compound, symmetry, functional, remark, result
Er2S3O12, "Pbcn, no. 60", r2SCAN, 4f levels left out, calculated VBM–CBM gap 6.67 eV
AlTi2HfC, "P4/mmm, no. 123", r2SCAN, -, Hf-5d N(EF) per eV per Hf atom 0.79; Ti-3d N(EF) per eV per Ti atom 1.13; Al-3p N(EF) per eV per Al atom 0.068; C-2p N(EF) per eV per C atom 0.063
InMnF3, "Pm-3m, no. 221", r²SCAN+U, -, shortest Mn–F distance 2.12 Å; shortest In–F distance 3.00 Å
La4Sr2Sb3O2, "I4/mmm, no. 139", r²SCAN+rVV10, -, number of 5p electrons per antimony atom in filled states 4.1; DOS-weighted average of E − EF over occupied Sb 5p states -2.53 eV; number of 2p electrons per oxygen atom in filled states 4.8; DOS-weighted average of E − EF over occupied O 2p states -4.97 eV
LiFr2As, "Cmcm, no. 63", r²SCAN+rVV10 shifted to the HSE06 gap, -, refractive index at 589 nm for light polarized along a 3.30; refractive index for 589 nm light polarised parallel to the b-axis 3.52; c-axis refractive index at 589 nm 3.63
AlCu4Zr5, "P4/mmm, no. 123", r2SCAN, -, net spin moment 0.23 μB/atom
RuYGe2, "Immm, no. 71", r2SCAN, -, mean interband ε″ (800–2500 nm) 28
BaAlSn, Pnma, r2SCAN, -, average Bader charge of Ba 1.20 e; average Bader charge of Al 0.45 e; average Bader charge of Sn -1.66 e